First-principles data

clean Si(001)-(2×1) surface, band of the bend of SiH bonded to C and two Si (mixed with the skeletal bend at C bonded to four Si; antisymmetric Si-C stretch of C bonded to four Si; the lower in wavenumber of 2 such; 2 modes per cell) at the reacting site after the step SiH2Cl2(g) → SiHCl2* + H* (at the two atoms of one dimer (bare Si and bare C)), 2.4 nm² per periodic cell by r2SCAN+rVV10 (remark: the product may have lower forms; less sure, as it couples to atoms that were held) -> relative weight of the specified vibration in the band 43 %